DFT results

When a (010)-oriented surface of V3C (Pnma) (13.1-Å-thick slab) is calculated with HSE06, the theoretical electronic band gap is 0.0 eV. When a (001)-oriented surface of AgNiO2 (C2/c) (7.4-Å-thick slab) is calculated with HSE06, the max. atomic spin moment m_s is 0.955 Bohr magnetons. When Cd substituting for Au in Nb2AuC (R-3m) (1 in 7) is calculated with r²SCAN+D3(BJ)-ATM, the substitution energy E_sub is 0.4 eV. We ran r²SCAN+D3(BJ) on Ti6Sn2O (Fm-3m) and found that its formation energy is -0.9 eV/atom.